1. polar orthorhombic (Pca21) HfO₂ with Gd on 3.12% of the cation sites and Nb on 3.12% of the cation sites, no applied stress, one SQS realization with cell contents Hf₃₀GdNbO₆₄: r2SCAN+rVV10 average QTAIM atomic charge of Gd 2.21 e, average QTAIM atomic charge of Hf 2.73 e, average QTAIM atomic charge of Nb 2.88 e, average QTAIM atomic charge of O -1.36 e
2. Mo-site Ta in free-standing 2H-MoSe₂ single layer: HSE06 (remark: such sites, shapes and spins missed their lab check) net spin magnetic moment (q = +1) 0.0 μ_B, nearest-neighbour Ta–Se distance in charge state +1 2.53 angstrom, net spin magnetic moment (q = 0) 1 μ_B, nearest-neighbour Ta–Se distance in charge state 0 2.53 angstrom, Bader net charge on tantalum in charge state 0 1.68 e, net spin magnetic moment (q = -1) 0.0 μ_B